{"compound": "wurtzite Al0.75Sc0.25N with 8.33% Ga on the cation sublattice", "system": "(0001) film with εxx = εyy = -3% in the film plane, one Al32Sc12Ga4N48 SQS supercell, all dipoles reversed together via the layered hexagonal structure", "method": "r2SCAN+rVV10", "remark": "this method missed its lab check; real films switch at far lower fields", "Ec,int from the path's maximum slope, forward direction [MV/cm]": 42.0, "ideal coercive field from the steepest point of the switching energy profile, backward [MV/cm]": 41.9}